Computed values

According to DFT-LDA, MgIn<sub>2</sub>HfO<sub>6</sub> (R3) has an electron effective mass of 0.32 m₀.

At the r2SCAN meta-GGA level, KSr2InBr6 (R3) shows an electron effective mass of 0.91 m₀.